Computed values

Compound	System	Theory	Remark	¹⁷O quadrupolar coupling constant C_Q [MHz]
a-InGaZnO4 cooled at a rate of 270 × 10¹² K/s	O atom (bonded to 1 In, 1 Ga and 1 Zn; 3.41 Å from the defect) at an O vacancy (charge 0; the missing O was bonded to 1 In, 1 Ga and 1 Zn; nearest metals Ga at 1.6 Å, In at 2.4 Å, Zn at 2.5 Å, Zn at 2.8 Å and In at 3.0 Å)	LAK on r2SCAN geometries	such values missed their lab check; a learned potential made the glass; it may ionize in a larger cell	4.60